DFT results

Within r²SCAN, BaNPt [P4_2/mmc] is found to have a second-order elastic constant C33 of 128.1 GPa, a second-order elastic constant C44 of 33.20 GPa, a Hill-averaged Poisson ratio of 0.311, a polycrystalline longitudinal sound velocity of 4.179 km s⁻¹, a transverse elastic wave velocity in the polycrystal of 2.188 km s⁻¹ and a Debye temperature (elastic) of 264.3 K.
Cl4Cs2I2Sn [I4/mmm] was studied in BEEF-vdW, where its second-order elastic constant C33 equals 12.50 GPa, its second-order elastic constant C44 equals 6.32 GPa, its Hill-averaged Poisson ratio equals 0.284, its polycrystalline longitudinal sound velocity equals 2.135 km s⁻¹, its transverse elastic wave velocity in the polycrystal equals 1.173 km s⁻¹ and its Debye temperature (elastic) equals 113.8 K.
Al6PAs5 [R3] was studied in HSE, where its second-order elastic constant C33 equals 163.7 GPa, its second-order elastic constant C44 equals 36.85 GPa, its Hill-averaged Poisson ratio equals 0.262, its empirically estimated Vickers hardness equals 6.723 GPa, its polycrystalline longitudinal sound velocity equals 6.279 km s⁻¹ and its transverse elastic wave velocity in the polycrystal equals 3.567 km s⁻¹.
Within GGA-PBEsol, Pt6SnTa [P4/mmm] (in the TaPt6Ga lattice) is found to have a second-order elastic constant C33 of 418.8 GPa, a second-order elastic constant C44 of 103.9 GPa, a Hill-averaged Poisson ratio of 0.354, a polycrystalline longitudinal sound velocity of 4.708 km s⁻¹, a transverse elastic wave velocity in the polycrystal of 2.238 km s⁻¹ and a Debye temperature (elastic) of 303.1 K.
Within HSE, AgAlCd2Te4 [I-42m] is found to have a second-order elastic constant C33 of 54.76 GPa, a second-order elastic constant C44 of 21.89 GPa, a Hill-averaged Poisson ratio of 0.331, a polycrystalline longitudinal sound velocity of 3.403 km s⁻¹, a transverse elastic wave velocity in the polycrystal of 1.712 km s⁻¹ and a Debye temperature (elastic) of 178.1 K.
Within HSE, CaNiF6 [R-3] is found to have a second-order elastic constant C33 of 58.83 GPa, a second-order elastic constant C44 of 33.51 GPa, a polycrystalline longitudinal sound velocity of 3.687 km s⁻¹, a transverse elastic wave velocity in the polycrystal of 2.400 km s⁻¹ and a Debye temperature (elastic) of 328.3 K.
Ga6NiSr [P4/mmm] was studied in r²SCAN, where its second-order elastic constant C33 equals 141.4 GPa, its second-order elastic constant C44 equals 34.74 GPa, its Hill-averaged Poisson ratio equals 0.281, its polycrystalline longitudinal sound velocity equals 4.460 km s⁻¹, its transverse elastic wave velocity in the polycrystal equals 2.460 km s⁻¹ and its Debye temperature (elastic) equals 309.9 K.
MoIr8 [I4/mmm] was studied in GGA-PBEsol, where its second-order elastic constant C33 equals 619.1 GPa, its second-order elastic constant C44 equals 284.1 GPa, its Hill-averaged Poisson ratio equals 0.239, its polycrystalline longitudinal sound velocity equals 5.700 km s⁻¹, its transverse elastic wave velocity in the polycrystal equals 3.337 km s⁻¹ and its Debye temperature (elastic) equals 455.6 K.
Within r²SCAN, MoRu8 [I4/mmm] is found to have a second-order elastic constant C33 of 473.2 GPa, a second-order elastic constant C44 of 236.3 GPa, a Hill-averaged Poisson ratio of 0.274, a polycrystalline longitudinal sound velocity of 6.773 km s⁻¹, a transverse elastic wave velocity in the polycrystal of 3.781 km s⁻¹ and a Debye temperature (elastic) of 522.8 K.
Within GGA-PBEsol, As2Cu2Hf2PbSi [P-4m2] (in the Hf2Cu2GeSiAs2 lattice) is found to have a second-order elastic constant C33 of 227.7 GPa, a second-order elastic constant C44 of 81.79 GPa, a Hill-averaged Poisson ratio of 0.284, a polycrystalline longitudinal sound velocity of 5.040 km s⁻¹, a transverse elastic wave velocity in the polycrystal of 2.769 km s⁻¹ and a Debye temperature (elastic) of 367.0 K.
Within GGA-PBEsol, LiRbTe2Zn [I-4m2] is found to have a second-order elastic constant C33 of 35.75 GPa, a second-order elastic constant C44 of 11.05 GPa, a Hill-averaged Poisson ratio of 0.257, a polycrystalline longitudinal sound velocity of 2.931 km s⁻¹, a transverse elastic wave velocity in the polycrystal of 1.676 km s⁻¹ and a Debye temperature (elastic) of 181.0 K.
BaSrTe2O8 [P-3m1] was studied in GGA-PBEsol, where its second-order elastic constant C33 equals 67.71 GPa, its second-order elastic constant C44 equals 9.48 GPa, its Hill-averaged Poisson ratio equals 0.395, its polycrystalline longitudinal sound velocity equals 3.786 km s⁻¹, its transverse elastic wave velocity in the polycrystal equals 1.576 km s⁻¹ and its Debye temperature (elastic) equals 194.4 K.
Al3CoNi2 [P4/mmm] was studied in GGA-PBEsol, where its second-order elastic constant C33 equals 227.6 GPa, its second-order elastic constant C44 equals 136.2 GPa, its Hill-averaged Poisson ratio equals 0.288, its polycrystalline longitudinal sound velocity equals 6.952 km s⁻¹, its transverse elastic wave velocity in the polycrystal equals 3.793 km s⁻¹ and its Debye temperature (elastic) equals 556.7 K.
Within LDA, Br2ClTl3 [P-3m1] is found to have a second-order elastic constant C33 of 30.77 GPa, a second-order elastic constant C44 of 19.94 GPa, a Hill-averaged Poisson ratio of 0.357, a polycrystalline longitudinal sound velocity of 2.379 km s⁻¹, a transverse elastic wave velocity in the polycrystal of 1.122 km s⁻¹ and a Debye temperature (elastic) of 118.0 K.
Cs2F5HfKO [I4mm] was studied in HSE, where its second-order elastic constant C33 equals 57.32 GPa, its second-order elastic constant C44 equals 15.08 GPa, its Hill-averaged Poisson ratio equals 0.279, its polycrystalline longitudinal sound velocity equals 3.363 km s⁻¹, its transverse elastic wave velocity in the polycrystal equals 1.862 km s⁻¹ and its Debye temperature (elastic) equals 226.4 K.
Within r²SCAN, C2CdSiTi4 [P-6m2] is found to have a second-order elastic constant C33 of 274.1 GPa, a second-order elastic constant C44 of 80.16 GPa, a Hill-averaged Poisson ratio of 0.227, a polycrystalline longitudinal sound velocity of 7.165 km s⁻¹, a transverse elastic wave velocity in the polycrystal of 4.258 km s⁻¹ and a Debye temperature (elastic) of 584.0 K.